DFT results

| formula | symmetry | case | functional | remark | result |
|---|---|---|---|---|---|
| ZrTi3Nb3 | - | (001) film, about 15 Å thick (on the ordered crystal's own axes), with Ta for the outermost Zr | HSE | - | computed energy band gap 0.0 eV |
| tetragonal NiCo<sub>2</sub>Mo | I4/mmm, tetragonal | neutral molybdenum on the nickel site, simulation box of 32 atoms | MS1 | - | mean density of states in a window of roughly ±0.4 eV centred on E<sub>F</sub> 0.924 states/eV per atom |
| cubic TiNaCs<sub>2</sub>Br<sub>6</sub> | Fm-3m, cubic | (110) surface, film 7.7 angstroms in thickness | HSE | doubtful | E<sub>vac</sub> − E<sub>CBM</sub> 3.4 eV |
| rhombohedral Al<sub>3</sub>Ag<sub>4</sub> | R3, rhombohedral | neutral aluminum vacancy, simulation box of 28 atoms | r2SCAN+SOC | - | mean density of states in a window of roughly ±0.4 eV centred on E<sub>F</sub> 0.266 states/eV per atom |
| monoclinic AuCsTe<sub>2</sub>Se | C2/c, monoclinic | (001) surface, film 11.4 angstroms in thickness | HSE | - | computed minimum direct band gap 1.687 eV |
| tetragonal GaAgSc<sub>2</sub> | P4/mmm, tetragonal | - | r²SCAN | - | lattice constant a 3.330 Å; length of lattice vector c 6.968 Å |
| geikielite (TiMgO<sub>3</sub>) | R-3, rhombohedral | copper atom occupying a titanium lattice site, 1 in every 14 substituted | r²SCAN | - | net spin magnetic moment per cell 1 μ_B; maximum local spin moment 0.555 μ_B |
| CaPt2GeSi | P4/nmm | - | r²SCAN | - | mean density of states in a window of roughly ±0.2 eV centred on E<sub>F</sub> 0.418 states/eV per atom |